Calculated properties

I6PbSn, 2D sheet, +1.2% in-plane biaxial strain | PBEsol | ionization potential 6.22 eV
ordered GeS0.75Se0.25, 2D sheet | rev-vdW-DF2 | ionization potential 4.79 eV
HfZrTiSe6, sheet, +1.2% biaxial strain in its plane | PBEsol | ionization potential 5.48 eV
O2PbSn, 2D sheet | LDA (remark: doubtful) | ionization potential 5.75 eV
PdPtS2Se2, 2D sheet, +0.8% in-plane biaxial strain | HSE06 (remark: doubtful: the cell may not be fully relaxed) | ionization potential 6.17 eV
Ga2In4SSe5, 2D sheet | PBEsol (remark: doubtful) | ionization potential 5.99 eV
CaH2O2, 2D sheet | HSE06@PBE | ionization potential 6.36 eV
GaTe, 2D sheet, uniaxially strained in-plane by +4%, normal to a shortest lattice vector | r²SCAN | ionization potential 5.41 eV
Bi2Se3, sheet | PBEsol+D3(BJ) | ionization potential 5.89 eV
W2Se3S, sheet | r²SCAN | ionization potential 5.43 eV
Sc2Sb2S3Te3, sheet | SCAN | ionization potential 5.23 eV
W2MoTe6, sheet | HSEsol | ionization potential 5.15 eV
S3Sb2, 2D sheet, +0.5% in-plane biaxial strain | SCAN | ionization potential 6.08 eV
O2PbZn, 2D sheet | PBE (remark: doubtful) | ionization potential 3.85 eV
MoS2, 2D sheet, +1.2% in-plane biaxial strain | LDA | ionization potential 5.94 eV
HfSeTe, 2D sheet | HSEsol | ionization potential 5.07 eV